Calculations on rhombohedral MoB3 (space group R-3m) with DFT-r2SCAN yield a volume of 9.2 Å³ per atom.
Calculations on tetragonal Cd2Cu9Ge (space group P4/mmm) with DFT-PBEsol yield a volume of 12.9 Å³ per atom.
With DFT-PBEsol, we obtain for La6Sn3O2 (space group I4/mmm) a volume of 28.1 Å³ per atom.
Calculations on hexagonal Cu5Hg (space group P-62m) with DFT (LDA) yield a volume of 12.2 Å³ per atom.
With DFT-HSE06, we obtain for monoclinic Cd2K2STeSe (space group Cm) (+0.75% equibiaxial strain in (001)) a volume of 32.5 Å³ per atom.
Calculations on tetragonal FeIrScB2 (space group I-4m2) with DFT-PBEsol yield a volume of 11.1 Å³ per atom.
Calculations on orthorhombic PtCo3Fe3Mn (space group Pmm2) (+2.4% equibiaxial strain in (010)) with MACE-MPA-0 (machine-learned potential) yield a volume of 12.7 Å³ per atom.
With DFT-r2SCAN, we obtain for IrAu3 (space group Pm-3m) a volume of 16.6 Å³ per atom.
With DFT-HSE06, we obtain for ThZrTiO6 (space group Cm) (+1.6% uniaxial strain along [100]) a volume of 13.8 Å³ per atom.
Calculations on cubic VNbBr6 (space group Fm-3m) with LDA+U yield a volume of 33.0 Å³ per atom.
With DFT-HSE06, we obtain for YPd2Al (space group P63/mmc) (+2% biaxial strain in the (0001) plane) a volume of 19.2 Å³ per atom.
With r2SCAN-L, we obtain for cubic Sc4C3 (space group I-43d) (-0.8% equibiaxial strain in (110)) a volume of 13.2 Å³ per atom.